Calculated properties

compound  system  method  remark  result
pristine Ru(0001)  C atom (in C9H15Pt; bonded to H, 2 C and Pt, and to Ru of the surface; C-C 1.46 to 1.48 Å, C-Pt 2.42 Å, C-surface Ru 2.24 Å; one of 2 alike) of the adsorbed product of the step Pt(MeCp)Me3 → C9H15Pt* + H* (Pt(MeCp)Me3 dissociates at a C-H bond of the ring's methyl), surface concentration Γ = 0.99 nm⁻²  r²SCAN on r²SCAN+rVV10 geometries  the product may have lower forms  C Bader charge (ground state) -0.24 e; q_Bader(C) with the core hole (hole charge included) -1.22 e; Bader electron gain ΔN of the adsorbate in response to core ionization (overestimates the transferred charge) 0.78
SiO2(101) (α-cristobalite, single SiOH: 4.9 nm⁻²)  C atom (in C7H12NOZr; bonded to H, 2 C and Zr; one of 5 alike) of the adsorbed product of the step O-Zr(C5H5)(NMe2)2* + H2O → O-Zr(C5H5)(NMe2)(OH)* + HNMe2 (earlier: ZrCp(NMe2)3 binds at O-H and loses NMe2 as HNMe2), surface concentration Γ = 0.61 nm⁻²  r²SCAN on r²SCAN+rVV10 geometries  the product may have lower forms  C Bader charge (ground state) -0.16 e; q_Bader(C) with the core hole (hole charge included) -1.27 e; Bader electron gain ΔN of the adsorbate in response to core ionization (overestimates the transferred charge) 0.09; peak-to-peak variation of the initial-state carbon 1s shift among like atoms 0.11 eV